Si₃N₄ (amorphous, surface NH₂: 4.3 nm⁻², surface NH: 4.3 nm⁻²), etch step (*N)3Si(NH2) + HF(g) + H2O(g) → (*N)2SiF(NH2) + *NH + H2O(g) (HF breaking the Si-N back bond, with H2O as the proton's relay), at the Si that starts bonded to N at 1.72, N at 1.75, N at 1.77 and N at 1.77 Å, whose 1.77 Å bond breaks, 1.16 nm² cell | r2SCAN+rVV10 (remark: this method missed its lab check on barriers; a higher saddle may lie on the way; a lower path may exist; its edge-sharing tetrahedra may be unusually reactive; one patch of a glass that a learned potential made; one site of one small amorphous model; the surface is metastable, as it has a lower form) | transition-state energy (relative to the separated reactants): 0.27 eV
amorphous oxide with a metal composition of In:Ga:Zn = 2:3:1, O atom (of a hydroxyl; neighbours Zn at 2.18 Å (which has 6 O), In at 2.20 Å (3 O), In at 2.28 Å (6 O); H at 1.001 Å; 1.0 Å from the defect) at interstitial H (charge -1; as a hydroxyl; nearest metals Zn at 2.2 Å, In at 2.4 Å, In at 2.6 Å, In at 2.8 Å and Ga at 3.3 Å) | r2SCAN (remark: not checked against measurements; a learned potential made the glass; metals trap two of the electrons, and in HSE06 such forms are almost never as stable as charge +1; without the cell's charged background, about 0.2 eV higher per unit of positive charge; with the core hole its sign may differ) | initial-state O 1s binding-energy shift (relative to its element's mean in the defect-free film): 0.63 eV | initial-state O 1s binding-energy shift (relative to the same atom without the defect): 0.80 eV